DFT results

Calculations on the (210) surface of Sr2NiO4 (Pnma) with r2SCAN yield an ionization potential (IP) of 4.7 eV.

Calculations on the (102) facet of tetragonal ordered In0.25Al0.75P (I-42m) with r2SCAN yield an ionization potential (IP) of 5.9 eV.